According to optB88-vdW, Sb₃S₂ (I4/mmm) has a formation energy of 0.1 eV per atom.
According to rSCAN, Mg3RhCu2 (P-3m1) has a formation energy of -0.2 eV per atom.
According to MACE-MPA-0 (machine-learned potential), Hf2RuTiO8 (Cmmm) has a formation energy of -2.8 eV per atom.
According to DFT-LDA, the cadmium mercury zinc selenide Cd₄HgZnSe₆ (P3m1) (remark: doubtful: it includes the strain energy of another functional's geometry) has a formation energy of -0.5 eV per atom.
At the HSE level, intermetallic Sc₃HfZr₂Ir₆ (C2/m) shows a formation energy of -1.1 eV per atom.
At the HSE level, intermetallic Ca₅Ga (P4/mmm) (remark: doubtful: it includes the strain energy of another functional's geometry) shows a formation energy of -0.1 eV per atom.
According to WC, MgAg₂SiSe₄ (Pmn2₁) (remark: doubtful: it includes the strain energy of another functional's geometry) has a formation energy of -0.5 eV per atom.
At the WC level, Pt₆Ge₂Si (P6̄2m) (remark: doubtful: it includes the strain energy of another functional's geometry) shows a formation energy of -0.5 eV per atom.
According to r²SCAN, intermetallic PtPdCu₂ (Fm3̄m) has a formation energy of -0.1 eV per atom.
At the optB88-vdW level, intermetallic YRhAgZn (F4̄3m) (remark: doubtful: it includes the strain energy of another functional's geometry) shows a formation energy of -0.4 eV per atom.
At the GGA-PBEsol level, ordered Rb₀.₅Na₀.₅MgP (P4mm) shows a formation energy of -0.6 eV per atom.
According to MACE-MPA-0 (machine-learned potential), the hafnium titanium molybdenum nitride Hf₂TiMoN₄ (P2/m) has a formation energy of -1.4 eV per atom.